{"formula": "NH2NH adsorbed on Ru(0001) with an Cl precoverage of 5.9 nm⁻²", "case": "supercell area of 1.02 nm²", "xc": "rev-vdW-DF2", "shortest N–Ru bond length between adsorbate and surface [Å]": 2.08, "largest N-H bond length inside the adsorbate [Å]": 1.04, "N-N bond length of the adsorbed species [Å]": 1.44}